Simulation summary

formula  space group  theory  m*_DOS (electrons) [m₀]  N_c at 300 K [cm^-3]  E_CB2 − E_CB1 [eV]  hole mass [m₀]  density-of-states mass m_d* for holes [m₀]  valence band effective density of states N_v at 300 K [cm^-3]
LiTlHgF4  #11  r²SCAN+rVV10  0.78  1.7e+19  1.92  3.0  11  9.6e+20